First-principles data

compound, case, theory, remark, result
Si on C's site near the interface of SiO2 on 4H-SiC(1-100), "0.2 Å into the amorphous SiO2 from interface 2, at a site bonded to 1 O + 3 Si", HSE06, one site in one model; one charge is only metastable; this method missed its lab check, transition level above valence band of 4H-SiC (0/-1) 3.51 eV; transition level below conduction band of 4H-SiC (0/-1) -0.38 eV; transition level above valence band of amorphous SiO2 (0/-1) 6.01 eV; transition level below conduction band of amorphous SiO2 (0/-1) 1.46 eV; transition level above valence band of 4H-SiC (-1/-2) 3.87 eV; transition level below conduction band of 4H-SiC (-1/-2) -0.73 eV
interstitial H defect in the near-interface region of an Al₂O₃/4H-SiC(0001) stack, "Al₂O₃/4H-SiC(0001̄) C-face interface 2, 0.4 Å into the amorphous Al₂O₃, neighbours 1 C at q = +1 and 1 C at q = -1", TASK, one site in one model; one charge is only metastable; includes a wider rearrangement of the stack; the same calculation in HSE06 missed its lab check, transition level above valence band of 4H-SiC (+1/-1) -0.16 eV